Computed values

When an In atom (bonded to 5 O; to 6 O without the defect; 2.31 Å from the defect) at an O vacancy (charge +2; the missing O was bonded to 4 In; nearest metals In at 1.8 Å, In at 2.3 Å, In at 2.5 Å, In at 2.8 Å and Ga at 3.5 Å) in a-In-Ga-O (cation ratio In:Ga = 2:1) is calculated with LAK on r2SCAN geometries (remark: such values missed their lab check, which had only other elements; a learned potential made the glass; includes a lasting rearrangement of the glass), the ¹¹⁵In C_Q is -299 MHz. When an In atom (bonded to 5 O; 3.12 Å from the defect) at interstitial H (charge -1; as H on metal; nearest metals Zn at 1.7 Å, In at 1.9 Å, In at 2.7 Å, In at 3.1 Å and In at 3.2 Å) in a-In-Zn-O (cation ratio In:Zn = 2:1) is calculated with LAK on r2SCAN geometries (remark: such values missed their lab check, which had only other elements; a learned potential made the glass; usually not the lowest form at this charge), the ¹¹⁵In C_Q is 52 MHz.